Calculated properties

compound; space group; method; density of states within about 0.4 eV of the Fermi energy [states/eV per atom]
Hf2 In1 Mg1; P4/mmm; MS0; 0.799
Ag3 Cu3 Sn2; Pmm2; r2SCAN+rVV10; 0.251